[DFT-r2SCAN] cubic yttrium dialuminide (YAl₂) (space group Fd-3m): bulk modulus = 86 GPa; vs measured: bulk modulus 80 GPa
[DFT-r2SCAN] cubic niobium monoxide (NbO) (space group Pm-3m): bulk modulus = 260 GPa